Calculated properties

## Ta2Nb2TiC5 (Cm), (010) plane strained biaxially by -2.4%
DFT (LDA) results
density of states within about 0.2 eV of the Fermi level: 0.313 states/eV per atom

## WReSe3Te (P3m1)
r²SCAN+rVV10 results
density of states within about 0.2 eV of the Fermi level: 0.460 states/eV per atom

## Ni2Bi3 (P-3m1), on the lattice of Ni2In3
DFT-PBE results
density of states within about 0.2 eV of the Fermi level: 0.450 states/eV per atom

## NbWTe4, two-dimensional (2D) nanosheet, biaxial in-plane strain ε = +1%
DFT-PBE results
remark: doubtful: the average over energy may be far from the value at the Fermi level itself, and can even change the other way
density of states within about 0.2 eV of the Fermi level: 0.677 states/eV per atom

## ordered Ta0.5Nb0.5W (F-43m), with the lattice vectors of TaW2Mo
PBE+SOC results
density of states within about 0.2 eV of the Fermi level: 0.642 states/eV per atom
mean Fermi velocity: 7.089 10⁵ m/s

## RuCoAl2 (P4/mmm)
LDA (VWN) results
density of states within about 0.2 eV of the Fermi level: 0.597 states/eV per atom
mean Fermi velocity: 3.707 10⁵ m/s

## Zr5C2N3 (C2/m)
DFT-PBEsol results
density of states within about 0.2 eV of the Fermi level: 0.272 states/eV per atom

## FeRh2Ni (P-6m2), with the lattice vectors of FeCo2Ni
DFT-PBE results
density of states within about 0.2 eV of the Fermi level: 1.471 states/eV per atom
mean Fermi velocity: 2.814 10⁵ m/s
spin polarisation near the Fermi level: 48.04 %
largest spin moment on one atom: 1.797 μB

## PtPdNi2Si4 (Pm), +2.25% uniaxial strain along [010]
DFT-PBEsol results
density of states within about 0.2 eV of the Fermi level: 0.232 states/eV per atom
energy relative to the unstrained cell: 2.478 meV/atom
uniaxial stress, positive in tension: 2.851 GPa

## Au3Ag3Sn2 (Amm2)
DFT-r2SCAN results
remark: doubtful
density of states within about 0.2 eV of the Fermi level: 0.280 states/eV per atom

## RuRh (C2/m)
DFT-PBE results
density of states within about 0.2 eV of the Fermi level: 1.184 states/eV per atom
mean Fermi velocity: 4.973 10⁵ m/s

## MoSiC2 (P63mc)
PW91 results
density of states within about 0.2 eV of the Fermi level: 0.356 states/eV per atom

## AuGaSSe, two-dimensional (2D) nanosheet
r²SCAN+D3(BJ) results
density of states within about 0.2 eV of the Fermi level: 0.554 states/eV per atom

## TaSi4C3Ge2 (P3m1)
GFN1-xTB (tight binding) results
density of states within about 0.2 eV of the Fermi level: 0.413 states/eV per atom

## hcp Cu (P63/mmc)
PBE+D3(BJ) results
density of states within about 0.2 eV of the Fermi level: 0.321 states/eV per atom
mean Fermi velocity: 9.707 10⁵ m/s
energy relative to the fcc structure: 8.03 meV/atom

## RuNi (R-3m), (0001) plane strained biaxially by +1.6%
PW91 results
density of states within about 0.2 eV of the Fermi level: 1.470 states/eV per atom
mean Fermi velocity: 3.491 10⁵ m/s
energy relative to the unstrained cell: 10.29 meV/atom
mean in-plane stress, positive in tension: 7.809 GPa

## VCoNiSi6 (I4mm), +3% (001) biaxial strain, out-of-plane dimension fixed
DFT-PBE results
density of states within about 0.2 eV of the Fermi level: 0.374 states/eV per atom
energy relative to the unstrained cell: 23.18 meV/atom
mean in-plane stress, positive in tension: 8.341 GPa

## In2Ga2N3Sb (Pm)
DFT-PBEsol results
density of states within about 0.2 eV of the Fermi level: 0.131 states/eV per atom

## PbSrNb2O6 (P4/mmm), +2.4% biaxial strain in the (001) plane, other dimensions held
DFT-PBE results
density of states within about 0.2 eV of the Fermi level: 0.344 states/eV per atom
energy relative to the unstrained cell: 18.11 meV/atom
mean in-plane stress, positive in tension: 8.723 GPa

## AuAg2Bi (P-6m2)
DFT-r2SCAN results
density of states within about 0.2 eV of the Fermi level: 0.321 states/eV per atom

## NiCuSn2 (P-6m2)
TPSS results
density of states within about 0.2 eV of the Fermi level: 0.395 states/eV per atom

## Ni4SiGe3 (Pm), -2.4% biaxial strain in the (100) plane
DFT-PBEsol results
density of states within about 0.2 eV of the Fermi level: 0.270 states/eV per atom
mean in-plane stress, positive in tension: -4.854 GPa

## RuAl2 (P4/mmm)
DFT-PBEsol results
density of states within about 0.2 eV of the Fermi level: 0.357 states/eV per atom
mean Fermi velocity: 8.389 10⁵ m/s
shear modulus (Hill average): 76.65 GPa
Young's modulus (Hill average): 194.8 GPa
elastic constant C11: 258.9 GPa
elastic constant C12: 42.32 GPa

## WGeC2 (P3m1)
DFT-PBE results
density of states within about 0.2 eV of the Fermi level: 0.237 states/eV per atom
mean Fermi velocity: 5.192 10⁵ m/s

## Mn2SSe (P-6m2)
DFT (LDA) results
remark: doubtful
density of states within about 0.2 eV of the Fermi level: 0.358 states/eV per atom

## Li2Ag4Se3 (P-3m1)
DFT (LDA) results
remark: doubtful
density of states within about 0.2 eV of the Fermi level: 0.153 states/eV per atom

## MnTe (P63/mmc)
TPSS results
remark: doubtful
density of states within about 0.2 eV of the Fermi level: 0.245 states/eV per atom

## HfN (P63/mmc)
DFT (LDA) results
density of states within about 0.2 eV of the Fermi level: 0.345 states/eV per atom

## NaHgP (P63mc), with the lattice vectors of NaSnP
DFT-PBE results
density of states within about 0.2 eV of the Fermi level: 0.592 states/eV per atom
elastic constant C11: -1.70 GPa
elastic constant C12: -15.31 GPa
elastic constant C13: 24.20 GPa
elastic constant C33: 16.95 GPa
elastic constant C44: 1.02 GPa

## TiWRu2 (P4/mmm)
LAK results
density of states within about 0.2 eV of the Fermi level: 0.599 states/eV per atom
mean Fermi velocity: 5.036 10⁵ m/s

## LaB6 (Pm-3m), uniaxially strained by +0.75% along [001]
DFT-r2SCAN results
density of states within about 0.2 eV of the Fermi level: 0.124 states/eV per atom
energy relative to the unstrained cell: 0.833 meV/atom
uniaxial stress, positive in tension: 3.608 GPa

## Co3Au3Sn2 (Pmm2)
DFT-PBE results
density of states within about 0.2 eV of the Fermi level: 1.079 states/eV per atom
spin polarisation near the Fermi level: -60.98 %
largest spin moment on one atom: 1.435 μB